formula & symmetry & system & theory & volume [Å³ per atom] \\
\hline
MgNiRuZr & F-43m & - & MACE-MPA-0 (machine-learned potential) & 15.9 \\
ordered In0.2Al0.8Sb0.8P0.2 & Cm & - & DFT (PBEsol) & 28.0 \\
BiMg4Sr2Sb3 & Amm2 & - & PET-OMAD-S (machine-learned potential) & 28.8 \\
hexagonal Mn3Ge & P6_3/mmc & uniaxially strained by -1.5% along [0001] & DFT (PBEsol) & 11.4 \\